Simulation summary

According to PBEsol on rescaled r²SCAN geometries, an unsupported (111) film with a thickness of 1.82 nm, made of Mo [Im3̄m, no. 229] (20 atomic layers, 300 K, current along [10-1]) (remark: not checked against measurements) has a ballistic electrical conductance per unit width with a rigid -0.2 eV shift of the Fermi level of 12.3 G₀/nm, a ballistic electrical conductance per unit width with a rigid -0.1 eV shift of the Fermi level of 10.3 G₀/nm, a ballistic electrical conductance per unit width with a rigid +0.1 eV shift of the Fermi level of 10.1 G₀/nm and a ballistic electrical conductance per unit width with a rigid +0.2 eV shift of the Fermi level of 11.8 G₀/nm.

At the r²SCAN level, a free-standing 0.63 nm thick (110) film of RuAl [Pm-3m] (3 atomic layers, with 7.9 H atoms/nm² adsorbed in an ordered layer on the top face, 300 K, current along [1-10]) (remark: not checked against measurements; magnetic here, unlike the bulk, perhaps spuriously; functionals differ widely on its moments) shows a ballistic electrical conductance per unit width with a rigid -0.2 eV shift of the Fermi level of 6.41 G₀/nm, a ballistic electrical conductance per unit width with a rigid -0.1 eV shift of the Fermi level of 5.84 G₀/nm, a ballistic electrical conductance per unit width with a rigid +0.1 eV shift of the Fermi level of 5.55 G₀/nm and a ballistic electrical conductance per unit width with a rigid +0.2 eV shift of the Fermi level of 5.76 G₀/nm.

According to RPBE on rescaled r²SCAN geometries, a free-standing 0.41 nm thick (110) film of Ir [Fm-3m] (3 atomic layers, 300 K, current along [001]) (remark: not checked against measurements) has a ballistic conductance per unit width of 7.48 G₀/nm, a G_ballistic/A of 1.41 ×10¹⁵ S/m², a per-area ballistic conductance ratio (G/A)/(G/A)_bulk of 0.699 and a ratio of electrical conductivity to that of the bulk for a common constant relaxation time of 0.370.

According to RPBE on rescaled r²SCAN geometries, an unsupported (001) film with a thickness of 0.39 nm, made of WSi₂ [I4/mmm, no. 139] (3 atomic layers, both faces Si-terminated and cut 1.29 Å above the next W layer, 300 K, current along [010]) (remark: not checked against measurements; a lower magnetic state may have been missed) has a ballistic conductance per unit width of 7.36 G₀/nm, a G_ballistic/A of 1.45 ×10¹⁵ S/m², a per-area ballistic conductance ratio (G/A)/(G/A)_bulk of 11.1 and a ratio of electrical conductivity to that of the bulk for a common constant relaxation time of 8.69.

At the r²SCAN level, a free-standing 2.38 nm thick (111) film of Au [Fm-3m] (10 atomic layers, 300 K, current along [1-21]) (remark: not checked against measurements) shows a ballistic electrical conductance per unit width with a rigid -0.2 eV shift of the Fermi level of 24.9 G₀/nm, a ballistic electrical conductance per unit width with a rigid -0.1 eV shift of the Fermi level of 25.3 G₀/nm, a ballistic electrical conductance per unit width with a rigid +0.1 eV shift of the Fermi level of 26.1 G₀/nm and a ballistic electrical conductance per unit width with a rigid +0.2 eV shift of the Fermi level of 26.4 G₀/nm.

At the PBEsol on rescaled r²SCAN geometries level, a free-standing 1.17 nm thick (110) film of Ta [Im-3m] (5 atomic layers, with 6.5 N atoms/nm² adsorbed in an ordered layer on the top face, 300 K, current along [001]) (remark: not checked against measurements) shows a ballistic conductance per unit width of 21.2 G₀/nm, a G_ballistic/A of 1.42 ×10¹⁵ S/m², a per-area ballistic conductance ratio (G/A)/(G/A)_bulk of 0.766, a ratio of electrical conductivity to that of the bulk for a common constant relaxation time of 0.591 and a ballistic conductance normalised by that of the bare film for the same transport direction of 0.846.

At the r²SCAN level, an unsupported (111) film with a thickness of 0.62 nm, made of Cu [Fm3̄m, no. 225] (3 atomic layers, 300 K, current along [1-21]) (remark: not checked against measurements) shows a ballistic conductance per unit width of 9.52 G₀/nm, a G_ballistic/A of 1.19 ×10¹⁵ S/m², a per-area ballistic conductance ratio (G/A)/(G/A)_bulk of 1.06 and a ratio of electrical conductivity to that of the bulk for a common constant relaxation time of 1.04.

According to RPBE on rescaled r²SCAN geometries, a free-standing 0.31 nm thick (111) film of NiSi2 [Fm-3m] (3 atomic layers, both faces Si-terminated and cut 0.78 Å above the next Ni layer, 300 K, current along [10-1]) (remark: not checked against measurements) has a ballistic conductance per unit width of 4.29 G₀/nm, a G_ballistic/A of 1.05 ×10¹⁵ S/m², a per-area ballistic conductance ratio (G/A)/(G/A)_bulk of 1.76 and a ratio of electrical conductivity to that of the bulk for a common constant relaxation time of 1.60.